Calculated properties

Task: estimate the r2SCAN with HSE06 band edges result for substitutional Zr on the Lu site in rhombohedral LuO2Rb (space group R-3m) (in the growth regime where the defect forms most readily) (remark: further charges may be stable).
Answer: formation energy with Fermi level in mid gap -0.70 eV

Task: estimate the r2SCAN+rVV10 result for a random solid solution of Sb1.8Bi0.2Te3 (space group R-3m).
Answer: mixing energy 0.6 meV/atom, interaction parameter 0.017 eV per shared site, density 6.48 g/cm³ and volume above Vegard's law -0.1 %

Q: What does HSE06 give for interstitial H (H_i) diffusion in tetragonal strontium titanate (singly positive) (remark: this method missed its lab check)?
A: The migration barrier (in all three dimensions) is 0.35 eV.

Task: estimate the HSE06 result for a Cl–vacancy defect pair (Cl_Te–V_Te) in sphalerite zinc telluride (remark: the host may rearrange around Cl_Te–v_Te(-1); the host may rearrange around Cl_Te(-1); v_Te can rearrange into a lower defect).
Answer: binding energy (positive if they attract) (Fermi level at the conduction band's bottom) 1.27 eV